| compound | case | theory | remark | net Mo gain per ALD cycle at a substrate temperature of 100 °C [atoms/nm²] |
|---|---|---|---|---|
| thermal ALD cycle MoCl4 / purge / Si2H6 / purge for Mo on Mo(111) | doses: 10 Pa for 2 s then 100 Pa for 10 s, with 5 s purges | a mean-field microkinetic model on optB88-vdW//rev-vdW-DF2 (worse than guessing on published processes) | this model missed its lab check; some by-products' volatility is assumed; no growth of Mo, with solid MoSi2 favoured; that may be false, as this functional puts deposition too far uphill | 0.00 |